{"formula": "amorphous InGaZnO4", "case": "O atom (bonded to 2 In and 1 Ga; to 2 In and 2 Ga without the defect; 3.50 Å from the defect) at interstitial H (charge +1; as a hydroxyl; nearest metals Zn at 2.3 Å, Zn at 2.4 Å, Zn at 2.5 Å, In at 2.5 Å and In at 2.7 Å)", "xc": "r²SCAN", "remark": "not checked against measurements; a learned potential made the glass; without the cell's charged background, about 0.2 eV higher per unit of positive charge; with the core hole its sign may differ", "initial-state O 1s binding-energy shift (relative to its element's mean in the defect-free film) [eV]": 0.19, "initial-state O 1s binding-energy shift (relative to the same atom without the defect) [eV]": 0.04}
{"formula": "amorphous Al2SiO5", "case": "reaction Al-O + HF → Al-F + H-O of one molecule with one Al-O bond, at one 1.72 Å bond picked for a low transition state, with the attacked Al bonded to 4 O, and the leaving O to 1 Si and 1 Al at an angle of 121° to the bond", "xc": "rev-vdW-DF2 on r2SCAN+rVV10 geometries", "remark": "the same calculation in r2SCAN+rVV10 missed its lab check on reaction energies; a learned potential made the glass; other bonds change too; the search is unsure in glasses with a metal; the attacked bond doesn't fully break", "reaction energy (from the free gas and the empty glass, negative if favourable) [eV]": -1.42}
{"formula": "bare W(110)", "case": "surface W atom (bonded to 10 W, and to Cl of the adsorbate; level with the adsorbate-free surface's top heavy atom; one of 10 alike) beside the adsorbed product of the step MoCl3* → MoCl2* + Cl* (earlier: MoCl5 dissociates at its bond to Cl, then the fragment gives Cl to the face), coverage 0.88 per nm²", "xc": "r2SCAN ΔSCF on r2SCAN+rVV10 geometries", "remark": "its lab check passed, but had no case like this; one Cl had left the Mo atom beforehand, which the equation doesn't show; the product may have lower forms", "core-level W 4f7/2 binding energy (from the Fermi level, calibrated to one measured line) [eV]": 31.17, "core-level W 4f7/2 binding-energy shift (relative to the substrate's own line) [eV]": -0.22, "initial-state part of the W 4f7/2 shift (relative to the substrate's own line) [eV]": -0.03, "final-state (screening) part of the W 4f7/2 shift (relative to the substrate's own line) [eV]": -0.19}
{"formula": "interstitial O in amorphous In-Zn oxide (In:Zn = 2:1)", "case": "at a site where it rests at charge 0 as a peroxide ion, with O bonded to Zn at 2.02 Å, In at 2.31 Å, and O bonded to In at 2.12 Å, Zn at 2.15 Å, Zn at 2.16 Å", "xc": "HISS", "remark": "a learned potential made the glass; not checked against measurements, and a related check on crystals missed; one site in one model", "transition level below conduction band (0/-2) [eV]": 0.98, "transition level above valence band (0/-2) [eV]": 1.76}
{"formula": "TiO2 in the rutile structure with Nd on 2 of the Ti sites and 1 O site left vacant in 12 formula units", "case": "lowest arrangement found, stress-free, space group P1", "xc": "GGA-PBEsol", "remark": "not checked against measurements; the rutile cell is partly reconstructed; the rutile cell can't hold a distortion that may lower it", "lowest zone-center optical phonon (35-atom cell, no LO-TO splitting) [cm-1]": 46, "highest zone-center optical phonon (35-atom cell, no LO-TO splitting) [cm-1]": 856}
{"formula": "Si(001)-(2×1):Cl surface, apart from the reacting sites", "case": "reaction SiCl2(g) → SiCl2* (addition to dangling bonds; the Si atom bridges the two sites) at the two atoms of one dimer (bare Si and bare Si), 2.36 nm² cell", "xc": "r2SCAN+rVV10", "remark": "one of the step's bonds has already formed", "zero-point correction to the adsorption energy before reaction [eV]": 0.06}
{"formula": "Rh", "sg": "Fm-3m", "case": "ledge along [011] on the (100)-oriented surface, unreconstructed, one layer high, from the vicinal (11 -1 1) surface with terraces 14.7 Å wide, for the Rh atom with 10 neighbours within 3.20 Å", "xc": "GGA-PBEsol", "outward displacement from the bulk site (normal to the vicinal surface) [Å]": 0.04, "mean change in its bond lengths from the bulk [%]": -0.3, "centre of its occupied d states (relative to the Fermi level) [eV]": -2.73}
{"formula": "gaseous Pt(acac)⁻", "case": "triplet, anion of: (acetylacetonato)platinum", "xc": "r2SCAN-D4//ωB97X-D3(BJ)", "remark": "the singlet is spin-contaminated, so the true gap may differ much", "electronic energy of the singlet relative to the triplet [eV]": 0.17}